Calculated properties

## tetragonal scandium palladium germanide (ScPd₇Ge₂) [I4/mmm, no. 139], (100) surface plane, 8.0 Å thin film
r2SCAN meta-GGA results
mean density of states in a window of roughly ±0.2 eV centred on E_F: 0.368 states/eV per atom